Simulation summary

Ag (Fm-3m), pair of substitutional In and Mn atoms on the Ag sublattice, cell with 108 lattice sites, actual separation 4.11 Å, nominal site separation 4.11 Å, 4 mutual host neighbours by r2SCAN -> shortest Mn-Ag interatomic distance 2.89 Å, Mn off-site displacement 0.00 Å